rhodium aluminide (Pm3̄m), yttrium diffusion via vacancies, replacing rhodium, with a rhodium-site vacancy as its partner by optB86b-vdW on r²SCAN geometries (remark: not checked against measurements; may not be converged with the cell's size) → solute–vacancy binding energy (positive = attractive) 0.35 eV